DFT results

| Formula | Symmetry | System | Theory | Remark | Result |
|---|---|---|---|---|---|
| monoclinic CuAu(0 1 0) | C2/m | 13.7-Å-thick slab | PBE | - | density of states within about 0.2 eV of the Fermi level 0.351 states/eV per atom |
| anti-CdI2-type Ti2O(10-10) | P-3m1 | 7.7-Å-thick slab | PBE | - | density of states within about 0.2 eV of the Fermi level 1.467 states/eV per atom |
| B2 CoAl(1 1 0) | - | 6.0-Å-thick slab | PBE | - | density of states within about 0.2 eV of the Fermi level 0.899 states/eV per atom |
| hexagonal close-packed Y(0001) | - | 16.7-Å-thick slab | LDA | - | density of states within about 0.2 eV of the Fermi level 2.101 states/eV per atom |
| Cu | - | (001)-oriented film, roughly 14 Å in thickness, outermost Cu sites occupied by Pd | r2SCAN+rVV10 | - | density of states within about 0.2 eV of the Fermi level 0.416 states/eV per atom |
| GeGaSbTe4 | R3m | sheet, 2 layers | rev-vdW-DF2 | - | density of states within about 0.2 eV of the Fermi level 0.426 states/eV per atom |
| monoclinic ZrVSe2Te2 | Pm | nanosheet, 2 layers thick | LDA | - | density of states within about 0.2 eV of the Fermi level 0.608 states/eV per atom; spin polarisation near the Fermi level 53.64 %; largest spin moment on one atom 1.058 μB |
| trigonal Mg2Pb(10-10) | P-3m1 | 8.8-Å-thick slab | PBEsol | - | density of states within about 0.2 eV of the Fermi level 0.502 states/eV per atom |
| trigonal IrAsI | P3m1 | nanosheet, 1-layer-thick film | PBE | - | density of states within about 0.2 eV of the Fermi level 0.855 states/eV per atom |
| RhCo | - | (100) film, about 8 Å thick ({0001} on the underlying hexagonal axes) | PBEsol | - | density of states within about 0.2 eV of the Fermi level 1.447 states/eV per atom; spin polarisation near the Fermi level -10.99 %; largest spin moment on one atom 1.902 μB |
| 3R-NbS2 | - | nanosheet, 1-layer-thick film | optB88-vdW | - | density of states within about 0.2 eV of the Fermi level 0.962 states/eV per atom |
| monoclinic VReSi4(1 0 0) | C2/m | 15.4-Å-thick slab | r2SCAN | - | density of states within about 0.2 eV of the Fermi level 0.359 states/eV per atom |
| L11 PtCu(10-10) | R-3m | 6.3-Å-thick slab | WC | - | density of states within about 0.2 eV of the Fermi level 0.849 states/eV per atom |
| delta′-LiAl3(1 1 1) | Pm-3m | 20.9-Å-thick slab | r2SCAN | - | density of states within about 0.2 eV of the Fermi level 0.370 states/eV per atom |
| hexagonal CoCu(11-20) | P-6m2 | 4.9-Å-thick slab | PBEsol | - | density of states within about 0.2 eV of the Fermi level 1.165 states/eV per atom; spin polarisation near the Fermi level -63.03 %; largest spin moment on one atom 1.819 μB |
| monoclinic InSn | C2/m | - | PBEsol | - | density of states within about 0.2 eV of the Fermi level 0.472 states/eV per atom; mean Fermi velocity 13.16 10⁵ m/s |
| SrNi2Ge2 | I4/mmm | (100) surface, 6.2 Å film | vdW-DF-C09 | - | density of states within about 0.2 eV of the Fermi level 0.545 states/eV per atom |
| monoclinic Co3Se4(0 0 1) | C2/m | 5.3-Å-thick slab | LDA | - | density of states within about 0.2 eV of the Fermi level 0.855 states/eV per atom; spin polarisation near the Fermi level -7.60 %; largest spin moment on one atom 0.616 μB |
| monoclinic AgP2VSe6 | C2 | - | LDA | doubtful: the cell's symmetry or starting geometry may have kept it from a lower structure | density of states within about 0.2 eV of the Fermi level 0.526 states/eV per atom; spin polarisation near the Fermi level 99.82 % |
| tetragonal Hf2CN | P4/mmm | - | PBE | - | density of states within about 0.2 eV of the Fermi level 0.211 states/eV per atom; mean Fermi velocity 9.281 10⁵ m/s |
| orthorhombic NiSi | Pmmn | - | PBE | - | density of states within about 0.2 eV of the Fermi level 0.274 states/eV per atom; mean Fermi velocity 5.870 10⁵ m/s |
| NbSe2 | P63/mmc | sheet, 5 layers | PBE+D3(BJ) | - | density of states within about 0.2 eV of the Fermi level 0.871 states/eV per atom |
| tetragonal CeAuSb2(1 0 0) | P4/nmm | 6.6-Å-thick slab | PBEsol | doubtful | density of states within about 0.2 eV of the Fermi level 1.685 states/eV per atom; spin polarisation near the Fermi level 58.96 % |
| TiSi | Cmmm | - | LDA | - | density of states within about 0.2 eV of the Fermi level 0.569 states/eV per atom |